Computed values

HSE06 hybrid DFT run on LaAlN2 [P3_1, No. 144] finished: calculated band gap = 3.11 eV
HSE06+D3 run on In2GaSiS3 [P-3m1] finished: calculated band gap = 1.59 eV